Calculated properties

Within DFT-PBEsol, Y3ScAg4 (Im-3m) is found to have an electronic density of states near the Fermi level (within about 0.4 eV) of 0.878 states/eV per atom, an isotropic shear modulus μ (Hill approximation) of 29.22 GPa, a VRH-averaged elastic modulus E of 77.99 GPa, a frequency of the highest optical mode at Γ in the computed cell of 164.9 cm-1, an energy relative to the composition-weighted average of YAg and ScAg in their Pm-3m forms of 16.37 meV atom⁻¹ and a Poisson's ratio from the Hill-averaged bulk and shear moduli of 0.335. AuAgV<sub>10</sub> (C2/m, monoclinic) was studied in DFT-r2SCAN, where its electronic density of states near the Fermi level (within about 0.4 eV) equals 1.142 states/eV per atom, its isotropic shear modulus μ (Hill approximation) equals 65.99 GPa, its VRH-averaged elastic modulus E equals 177.5 GPa, its Poisson's ratio from the Hill-averaged bulk and shear moduli equals 0.345, its longitudinal wave speed c<sub>L</sub> in a polycrystal equals 5.859 km s⁻¹ and its v<sub>t</sub> (polycrystal) equals 2.852 km s⁻¹. Within DFT-PBEsol, Pt<sub>10</sub>TaHf (C2/m, monoclinic) (-3% biaxial strain parallel to (001), zero out-of-plane strain) is found to have an electronic density of states near the Fermi level (within about 0.4 eV) of 0.696 states/eV per atom, a ΔE vs. the undeformed cell of 56.18 meV atom⁻¹ and an avg. in-plane stress (+ = tension) of -21.11 GPa. half-Heusler PtMgSb (F-43m, cubic) was studied in DFT (LDA), where its electronic density of states near the Fermi level (within about 0.4 eV) equals 0.417 states/eV per atom. Within AM05, GaIrFeTi (F-43m, cubic) is found to have an electronic density of states near the Fermi level (within about 0.4 eV) of 0.352 states/eV per atom. WTiZr2S8 (C2/m) was studied in r²SCAN+D3(BJ)-ATM, where its electronic density of states near the Fermi level (within about 0.4 eV) equals 0.371 states/eV per atom. Pt<sub>2</sub>Nb (Immm, orthorhombic) was studied in optB88-vdW, where its electronic density of states near the Fermi level (within about 0.4 eV) equals 0.570 states/eV per atom. Within DFT-HSE06, PdSe<sub>5</sub> (P2/m, monoclinic) is found to have an electronic density of states near the Fermi level (within about 0.4 eV) of 0.224 states/eV per atom and a frequency of the highest optical mode at Γ in the computed cell of 246.8 cm-1.